Calculated properties

At the r2SCAN level, a neutral vacant Y site (Va(Y)) (8-fold site) in Y₃PtZn₂ [P-3m1] (simulation box of 36 atoms) shows an average outward relaxation of the first-neighbor shell around the defect of -0.437 angstrom and a displacement d_max of the most displaced host atom of 0.752 angstrom.

According to GAM, a Ti atom occupying an In lattice site (Ti(In)) in wolframite-type InVO₄ (1 in every 4 substituted) has a total spin magnetic moment of the cell of 1 Bohr magnetons and a maximum site-projected spin moment of 0.858 Bohr magnetons.

At the r2SCAN level, Hf₂Ta₂NbC₅ [I4/mmm] shows a DOS within ~0.4 eV of EF of 0.279 states/eV per atom.

At the HSE06 level, Ag₂CuAl(110) [P4mm] (slab thickness = 4.3 Å) shows a DOS within ~0.2 eV of EF of 0.447 states/eV per atom.

According to PBEsol+D3(BJ), MgB₂C₂(001) [Pnnm] (slab thickness = 6.9 Å) has an IP of 5.0 eV.

According to optB88-vdW, a 2D sheet of TaWReS₆ [Cm] (thickness of 3 layers) (remark: doubtful) has an electron affinity (EA) of 4.6 eV.

At the PBEsol level, CsBeCuS₂ [Cmme] shows a calculated maximum gap around the Fermi energy of 1.569 eV and a calculated E_LUMO − E_HOMO of 1.569 eV.

According to PBEsol, La₅Ag₄Cu(101) [P4/mmm] (slab thickness = 10.8 Å) has a surface energy γ of 1.0 J m⁻².

According to HSE06, PtPd₂Ag₆(100) [C2/m] (slab thickness = 16.9 Å) has a work function φ of 4.2 eV.

At the r2SCAN+SOC level, KLaSSe(11-20) [R3m] (slab thickness = 10.8 Å) (remark: doubtful: it includes the strain energy of another functional's geometry) shows a surface energy γ of 0.7 J m⁻².

According to r2SCAN, Al substituting for Co in CoNiSi4 [Pmmn] (1 in 4) has an energy of substitution of 4.0 eV.

According to r2SCAN, MoVSe2Te2 [Pm] has a calculated bandgap energy of 0.0 eV.

According to r2SCAN, ordered Cd₀.₄Hg₀.₆Te [Imm2] (remark: doubtful: the gap is so narrow that the bands may be crossed or inverted) has a calculated bandgap energy of 0.1 eV.

According to PBEsol, Ta₃Ge₂(100) [P4/mbm] (slab thickness = 3.4 Å) has a work function φ of 4.5 eV.

According to r2SCAN, a Sb atom occupying an Au lattice site (Sb(Au)) in tetra-auricupride (AuCu) (1 in every 16 substituted) (remark: doubtful: the k-mesh, or the interpolation on it, may be too coarse) has a lattice constant a of 2.928 angstrom and a lattice parameter c of 3.436 angstrom.

According to r2SCAN, TaPd₆Bi [P4/mmm] has a lattice constant a of 4.003 angstrom and a lattice parameter c of 8.150 angstrom.